Simulation summary

HfZr3O8 (Cm) by GGA-PBEsol → average distance from the Zr site to the atoms in its nearest-neighbour shell 2.067 angstrom
zirconium silicate (P2) by GGA-PBEsol → average distance from the Zr site to the atoms in its nearest-neighbour shell 2.028 angstrom
Zr$_2$N$_2$O (Cc) by GGA-PBE → average distance from the Zr site to the atoms in its nearest-neighbour shell 2.193 angstrom